Calculated properties

HSE06 hybrid DFT gives W<sub>2</sub>BiYN<sub>6</sub> (R3, #146) a theoretical min. direct gap of 2.43 eV, a theoretical electronic band gap E<sub>g</sub> with SOC included of 1.83 eV, a crystallographic density D<sub>x</sub> of 9.94 g cm⁻³ and an energy above the convex hull of competing phases of 262 meV per atom.
Experimentally, CdSO4 (Pmn21) has a density of 4.691 g/cm³ (293 K). HSE06 hybrid DFT predicts that CdSO4 (Cmcm) has a theoretical min. direct gap of 5.33 eV, a theoretical electronic band gap E<sub>g</sub> with SOC included of 4.99 eV, a crystallographic density D<sub>x</sub> of 4.29 g cm⁻³ and an energy above the convex hull of competing phases of -79 meV per atom.
HSE06 hybrid DFT gives Ca<sub>3</sub>(BO<sub>3</sub>)<sub>2</sub> (tricalcium diborate) (R-3c, #167) a theoretical min. direct gap of 6.76 eV.
HSE06 hybrid DFT predicts that Sr<sub>2</sub>LiSbTe (P6<sub>3</sub>/mmc, #194) has a theoretical min. direct gap of 2.48 eV and a theoretical electronic band gap E<sub>g</sub> with SOC included of 1.46 eV.
HSE06 hybrid DFT gives YO(OH) (I4/m) a theoretical min. direct gap of 4.68 eV.
HSE06 hybrid DFT predicts that RbTaO<sub>3</sub> (rubidium tantalate) (P6<sub>3</sub>/mmc, #194) has a theoretical min. direct gap of 3.75 eV.
r²SCAN+D4 gives WV<sub>6</sub>Se<sub>11</sub>S<sub>3</sub> (R3, #146) a theoretical min. direct gap of 0.18 eV.
HSE06 hybrid DFT predicts that Y2CBr2 (R-3m) has a theoretical min. direct gap of 1.66 eV and a theoretical electronic band gap E<sub>g</sub> with SOC included of 1.53 eV.
HSE06 hybrid DFT gives CaPb2MgO6 (R3) a theoretical min. direct gap of 2.64 eV.
HSE06 hybrid DFT predicts that Li8Zn2As2Se3 (R-3m) has a theoretical min. direct gap of 1.58 eV and a theoretical electronic band gap E<sub>g</sub> with SOC included of 1.47 eV.
HSE06 hybrid DFT predicts that Li<sub>6</sub>O<sub>2</sub>Te (P-31m, #162) has a theoretical min. direct gap of 3.61 eV, a theoretical electronic band gap E<sub>g</sub> with SOC included of 3.38 eV, a crystallographic density D<sub>x</sub> of 2.53 g cm⁻³ and an energy above the convex hull of competing phases of 16 meV per atom.
In experiments on As2SeS2 (amorphous), the optical gap is 2.1 eV. HSE06 hybrid DFT predicts that As2SeS2 (P21/c) has a theoretical min. direct gap of 1.92 eV and a theoretical electronic band gap E<sub>g</sub> with SOC included of 1.79 eV.
r2SCAN meta-GGA predicts that Bi<sub>4</sub>Sr<sub>9</sub>Ba<sub>3</sub>Br<sub>12</sub> (Pmmm, #47) has a theoretical min. direct gap of 1.36 eV and a theoretical electronic band gap E<sub>g</sub> with SOC included of 1.04 eV.
HSE06 hybrid DFT predicts that In<sub>2</sub>P<sub>3</sub>N<sub>7</sub> (P-42<sub>1</sub>m, #113) has a theoretical min. direct gap of 3.43 eV and a theoretical electronic band gap E<sub>g</sub> with SOC included of 2.93 eV.
HSE06 hybrid DFT gives Be<sub>3</sub>CdS<sub>4</sub> (P2<sub>1</sub>, #4) a theoretical min. direct gap of 4.55 eV.
HSE06 hybrid DFT gives BaLaHfTaO4N2 (Cmc21) a theoretical min. direct gap of 2.89 eV and a theoretical electronic band gap E<sub>g</sub> with SOC included of 2.84 eV.